Calculated properties

compound; system; functional; remark; segregation energy from an interstitial site in bulk W (negative if bound) (most stable site) [eV]
N at the Σ9 (114)[1-10] symmetric tilt grain boundary in bcc W; one solute atom per 0.85 nm²; RPBE; the same calculation in r2SCAN missed its lab check; -2.42